## SbSe4Ta in Cm, #8
PBE+D3(BJ) results
mean spacing of the layers: 6.148 Å

## InScTe3 in Cm
PBE+D3(BJ) results
mean spacing of the layers: 9.921 Å

## Ga2SeTe in Cm, #8
PBE+D3(BJ) results
mean spacing of the layers: 7.184 Å

## S2SiSnTe2 in Pm, #6
PBE+D3(BJ) results
mean spacing of the layers: 6.243 Å

## tin tantalum vanadium sulfide (SnTaVS6) in P312, #149, sheet, 2L
PBE+D3(BJ) results
mean spacing of the layers: 5.536 Å

## hafnium zirconium titanium sulfide (Hf2ZrTiS8) in P2/m, #10
r²SCAN+D3(BJ) results
mean spacing of the layers: 5.831 Å

## HfSe2Te2V in Pm, #6
PBE+D3(BJ) results
mean spacing of the layers: 6.287 Å

## ZrSnS2Se2 in Pm
PBE+D3(BJ) results
mean spacing of the layers: 5.920 Å

## Br2MoO2 in Cc, #9
rev-vdW-DF2 results
mean spacing of the layers: 7.534 Å

## In2Sb2Se3Te3 in Cm, #8
PBE+D3(BJ) results
mean spacing of the layers: 9.435 Å

## S3Sb4Se3 in Pm, #6
PBE+D3(BJ) results
mean spacing of the layers: 5.755 Å

## yttrium niobium selenide (YNbSe4) in P2/m, #10
PBE+D3(BJ) results
mean spacing of the layers: 5.885 Å

## Hf3SSe2Te3 in Cm, #8
PBE+D3(BJ) results
mean spacing of the layers: 6.340 Å

## hafnium zirconium sulfide (Hf3Zr2S10) in C2/m, #12
PBE+D3(BJ) results
mean spacing of the layers: 5.739 Å

## Ge2Bi3SbTe8 in Pm
rev-vdW-DF2 results
mean spacing of the layers: 13.79 Å

## Br3Sb in C2/m, #12
PBE+D3(BJ) results
mean spacing of the layers: 6.414 Å

## BiSbSeTe2 in Pm, #6
PBE+D3(BJ) results
mean spacing of the layers: 9.868 Å

## Al2In2Se3Te3 in Pm, #6
PBE+D3(BJ) results
mean spacing of the layers: 9.779 Å

## indium aluminum sulfide (InAlS3) in Cm, #8
PBE+D3(BJ) results
mean spacing of the layers: 8.918 Å

## Hf3S4Se2 in C2/m, #12
PBE+D3(BJ) results
mean spacing of the layers: 5.910 Å

## In6SSe5 in Cm, #8
PBE+D3(BJ) results
mean spacing of the layers: 8.273 Å

## S5Ta3Te in Cm, #8
PBE+D3(BJ) results
mean spacing of the layers: 6.225 Å

## S3SeW2 in P2/m, #10
PBE+D3(BJ) results
mean spacing of the layers: 6.160 Å

## hafnium zirconium sulfide (Hf3ZrS8) in P2/m, #10
PBE+D3(BJ) results
mean spacing of the layers: 5.747 Å

## Ga2AsI in Cm
r²SCAN+D3(BJ) results
mean spacing of the layers: 7.594 Å

## Ge2SeTe in P21/m, #11, sheet, 2L
rev-vdW-DF2 results
remark: doubtful: the cells may differ in a second way, such as a distortion that only some of them made, so their differences needn't come from the stated change
mean spacing of the layers: 11.82 Å

## copper tin oxide (CuSnO2) in P4mm, #99, sheet, 3L
PBE+D3(BJ) results
remark: doubtful
mean spacing of the layers: 4.324 Å

## Br2GeI2Sn in P2/m, #10
rVV10 results
mean spacing of the layers: 6.634 Å

## In4S2SeTe in Pm, #6
r²SCAN+D3(BJ) results
mean spacing of the layers: 8.466 Å

## NbS2Se2Ta in C2/m, #12
PBE+D3(BJ) results
mean spacing of the layers: 6.197 Å

## Ge4S2SeTe in Pm, #6
rev-vdW-DF2 results
mean spacing of the layers: 5.535 Å

## AgP2Se6V in C2, #5
r²SCAN+D3(BJ) results
mean spacing of the layers: 6.642 Å